Simulation summary

| Crystal | Space group | Case | Theory | Remark | Result |
|---|---|---|---|---|---|
| Si(111), with one H on each top Si atom | - | reaction Si-H* + AlMe2(OiPr) → Si-AlMe(OiPr)* + CH4 (ligand exchange on a hydrogen-ended surface), 1.15 nm² cell | HSE06-D3(BJ)//r²SCAN+rVV10 | not checked against measurements | activation energy from the adsorbed state 1.17 eV; transition state energy ETS referenced to the non-interacting reactants 0.54 eV; E(TS) − E(adsorbed products) 1.60 eV; overall energy barrier including desorption (largest rise from any state to a subsequent one) 1.17 eV |
| the gas-phase reaction MoCl5 + B(OH)(OSiH3)2 → Mo(OB(OSiH3)2)Cl4 + HCl | - | second reactant: a molecular model of boron's hydroxyl; surface modeled: silica | PBE0-D3(BJ)//ωB97X-D3(BJ) | not checked against measurements | 298 K reaction enthalpy -9.3 kJ/mol |
| gaseous TiCl(NMe2)2⁻ | - | triplet, anion of: chlorobis(dimethylamido)titanium | B2GP-PLYP-D3(BJ)//ωB97X-D3(BJ) | the singlet is spin-contaminated, so the true gap may differ much; a ground state's spin is unsure | singlet–triplet splitting ΔEST (singlet minus triplet, no ZPE) 0.25 eV |
| Al(N(CH₃)₂)Cl₂ adsorbate on a γ-TiAl(110) slab with a terminating Al layer | - | - | r²SCAN+rVV10//rev-vdW-DF2 | the same calculation in rev-vdW-DF2 missed its lab check; the slab's lower magnetic state isn't used | Ead (negative = bound) -2.61 eV; formation energy relative to Al(s), CH₄(g), NH₃(g), HCl(g) and H₂(g) -2.99 eV |
| sinoite (Si₂N₂O) | - | Zn substitutional on Si, charge 0, spin 1, about C1 symmetry, nucleus: O with 2 Si at 1.61 to 1.63 Å, 2.66 Å from the atom with the most spin | PBEsol on HSE06 geometries | - | isotropic part of the ¹⁷O hyperfine tensor -5.19 MHz; A_dip(¹⁷O) (A∥ = A_iso + 2A_dip) -2.32 MHz; ¹⁷O nuclear quadrupole coupling e²Qq/h -4.63 MHz; net spin within the atom's Voronoi cell 0.028 electrons |
| gas-phase dissociative ionization e⁻ + TaF5(NMe3) → TaF4(NMe3)⁺ + F + 2 e⁻ | - | - | PBE0-D3(BJ)//ωB97X-D3(BJ) | not checked against measurements | 0 K thermochemical threshold energy 12.17 eV |
| gas-phase dissociation SiMe2(OSiMe3)2⁺ → (CH3)3SiOSi(CH3)2OSi(CH2)(CH3)2⁺ (rearranged) + H | - | parent molecule: octamethyltrisiloxane | ωB97M-V//ωB97X-D3(BJ) | not checked against measurements | fragmentation energy at 0 K 1.13 eV |
| AlRu | Pm3̄m | substitutional Fe on the Ru sublattice at an anti-phase boundary on (112), shift vector 1/2[111̄], laterally offset from the ideal fault structure | DFT-r2SCAN | - | m_Fe at the fault-plane nearest site 2.81 μ_B; local magnetic moment on Fe in the bulk-like region away from the fault 2.78 μ_B |
| wurtzite GaN | P6₃mc | Cu at an interstitial site, most stable geometry for each charge state | DFT-HSE06 | not checked against measurements | lowest eigenvalue of the elastic dipole tensor in charge state +1, with the Fermi level at the VBM (positive for lattice expansion) 11.2 eV; intermediate principal value of the elastic dipole tensor (positive = expansive) for charge state +1, Fermi level at the VBM 14.6 eV; highest principal component of the elastic dipole tensor, P_max (charge state +1, Fermi level at the valence band maximum, positive for expansion of the host) 14.6 eV |
| I on S's site in free-standing monolayer 2H-WS2 | - | - | r²SCAN+rVV10 + SOC | such values missed their lab check | donor level (+/0) above Ev 0.97 eV; donor ionization energy (+/0) 0.74 eV; defect level ε(+1/0) with respect to the vacuum level -4.75 eV; acceptor ionization energy (0/-) 1.92 eV; acceptor level (0/-) below Ec -0.21 eV; defect level ε(0/-1) with respect to the vacuum level -3.80 eV |
| Si vacancy with added 4 H near the interface of nitrided SiO2 on 4H-SiC(11-20) | - | Δz = 2.2 Å into 4H-SiC from interface 1 | DFT-r2SCAN | one site in one model; the defect moves or rebonds away from this site; not checked against measurements | binding energy (positive if bound) relative to 4 separate atoms of interstitial H 6.8 Å into the 4H-SiC (Fermi level at the VBM of 4H-SiC) 8.80 eV |
| the aqueous cleavage of the Si-Si bond of Si(SiH3)(SnH3)(OH)-SiH3 (a cluster model of SiGeSn) by OH⁻ | - | 3 further explicit waters, etchant at 1 mol/L, associative path | PBE0-D3(BJ)/SMD//B3LYP-D4 | this method missed its lab check; the change with temperature is unreliable | log10(k_Eyring/s⁻¹) per bond at 80 °C with 1 mol/L etchant 4.2 |